First-principles data

monoclinic hafnium oxide (P2<sub>1</sub>/c), defect pair of interstitial H and F substituting for O, charge -2, on the O site with 4 Hf at 2.14 to 2.25 Å, atom: Hf with 1 H at 2.02 Å, 6 O at 2.06 to 2.33 Å and 1 F at 2.31 Å, 2.0 Å from the defect / HSE06 ΔSCF on r2SCAN geometries (remark: such values missed their lab check, which had only other elements; the frozen core may make Hf's shifts 10 to 20% too large) / Hf 4f core-level binding energy shift from the defect-free crystal -1.52 eV
HfO<sub>2</sub> on SiO<sub>2</sub> (both amorphous), Hf atom (bonded to 5 O at 1.94 to 2.15 Å; 2.2 Å from the defect's centre; 0.8 Å into the amorphous HfO2 from the interface) at an O vacancy (charge +1; spin moment 1 μB; 2.7 Å into the amorphous HfO2 from the interface) in a stack / r2SCAN ΔSCF on HSE06 geometries (remark: atoms' shifts narrowly missed their lab check; one small model of the interface; the mean of any spin-split line; includes a wider rearrangement of the stack; includes a move of the unpaired electrons, which photoemission may not show; the frozen core made Hf's shifts 21% too large in test molecules) / Hf 4f binding energy shift relative to the average inside the defect-free amorphous HfO<sub>2</sub> -0.27 eV
HfO<sub>2</sub> on Al<sub>2</sub>O<sub>3</sub> (both amorphous), Hf atom (bonded to 7 O at 2.02 to 2.60 Å; 4.9 Å into the amorphous HfO2 from the interface) in a stack / r2SCAN ΔSCF on HSE06 geometries (remark: atoms' shifts narrowly missed their lab check; one small model of the interface; the frozen core made Hf's shifts 21% too large in test molecules) / ΔE<sub>B</sub>(Hf 4f) referenced to the average line position inside the a-HfO<sub>2</sub> layer -0.20 eV
TiN(001)/a-HfO<sub>2</sub>/TiN(001) stack with 5.2 extra O atoms per nm², Hf atom (bonded to 7 O at 2.03 to 2.82 Å; 3.0 Å from the defect's centre; 2.8 Å into the amorphous HfO2 from the electrode's outer plane) at F on N's site (in the electrode's outer plane) in a stack / PBEsol ΔSCF on r2SCAN geometries (remark: atoms' shifts narrowly missed their lab check; one small model of the interface; the stack has a lower, rebuilt form; includes a wider rearrangement of the stack; atoms move off their sites; the shift's zero is unsure by a few tenths of an eV; the frozen core made Hf's shifts 21% too large in test molecules) / ΔE<sub>B</sub>(Hf 4f) relative to the mean E<sub>B</sub> 3 to 5.5 Å from the metal in amorphous HfO<sub>2</sub> without the defect 0.26 eV / Hf 4f ΔBE, initial-state part (ref. mean line 3–5.5 Å from the metal in defect-free a-HfO<sub>2</sub>) 0.53 eV / Hf 4f core-level shift due to final-state effects, taking as reference the mean line 3 to 5.5 Å from the metal in the defect-free amorphous HfO<sub>2</sub> layer -0.27 eV
(100)-oriented orthorhombic Hf<sub>0.5</sub>Zr<sub>0.5</sub>O<sub>2</sub> on amorphous SiO<sub>2</sub>, Hf atom (bonded to 7 O at 2.04 to 2.29 Å; 2.5 Å from the defect's centre; 1.4 Å into the orthorhombic Hf0.5Zr0.5O2 from the interface) at an O vacancy (charge +2; 0.7 Å into the amorphous SiO2 from the interface) in a stack / PBEsol ΔSCF on HSE06 geometries (remark: atoms' shifts narrowly missed their lab check; one small model of the interface; the alloy is an ordered stand-in; atoms move off their sites; the frozen core made Hf's shifts 21% too large in test molecules) / core-level Hf 4f binding-energy shift (relative to the mean line inside the orthorhombic Hf0.5Zr0.5O2 without the defect) 0.64 eV / initial-state part of the Hf 4f shift (relative to the mean line inside the orthorhombic Hf0.5Zr0.5O2 without the defect) 0.55 eV / final-state binding-energy shift ΔE<sub>final</sub> of Hf 4f w.r.t. the interior average of defect-free o-phase Hf<sub>0.5</sub>Zr<sub>0.5</sub>O<sub>2</sub> 0.09 eV
HfZrO<sub>4</sub> (HZO) (Pc), defect pair of interstitial O and Si substituting for Hf, polar orthorhombic phase, Hf and Zr in alternate (001) planes, charge -2, on the O site with 2 Hf at 2.04 to 2.13 Å and 1 Zr at 2.17 Å and the O site with 2 Zr at 2.03 to 2.16 Å and 1 Hf at 2.13 Å, atom: Hf with 8 O at 2.05 to 2.34 Å, 2.2 Å from the defect / r2SCAN ΔSCF (remark: such values missed their lab check, which had only other elements; the frozen core may make Hf's shifts 10 to 20% too large) / Hf 4f core-level binding energy shift from the defect-free crystal -0.45 eV / initial-state component of the hafnium 4f XPS chemical shift, referenced to the defect-free host -0.40 eV / final-state contribution to the Hf 4f core-level shift relative to the perfect crystal -0.05 eV
amorphous HfO2 on amorphous In3GaZn2O8, Hf atom (bonded to 6 O at 1.99 to 2.25 Å; 2.4 Å from the defect's centre; 0.5 Å into the amorphous HfO2 from the interface) at an O vacancy (charge 0; 1.6 Å into the amorphous In3GaZn2O8 from the interface) in a stack / r2SCAN ΔSCF on HSE06 geometries (remark: atoms' shifts narrowly missed their lab check; one small model of the interface; the frozen core made Hf's shifts 21% too large in test molecules) / Hf 4f binding energy shift relative to the average inside the defect-free amorphous HfO<sub>2</sub> 0.06 eV
HfO<sub>2</sub>/Ge(001), Hf atom (bonded to 7 O at 2.06 to 2.23 Å; 5.6 Å into the amorphous HfO2 from the interface) in a stack / HSE06 ΔSCF (remark: atoms' shifts narrowly missed their lab check; one small model of the interface; the frozen core made Hf's shifts 21% too large in test molecules) / ΔE<sub>B</sub>(Hf 4f) referenced to the average line position inside the a-HfO<sub>2</sub> layer 0.03 eV
HfO<sub>2</sub> on In<sub>2</sub>O<sub>3</sub> (both amorphous), Hf atom (bonded to 5 O at 1.99 to 2.25 Å and 1 N at 2.25 Å; bonded to the added N; 0.6 Å into the amorphous HfO2 from the interface) at an O vacancy with added NH (charge 0; 1.0 Å into the amorphous In2O3 from the interface) in a stack / r2SCAN ΔSCF on HSE06 geometries (remark: atoms' shifts narrowly missed their lab check; one small model of the interface; the frozen core made Hf's shifts 21% too large in test molecules) / Hf 4f binding energy shift relative to the average inside the defect-free amorphous HfO<sub>2</sub> -0.10 eV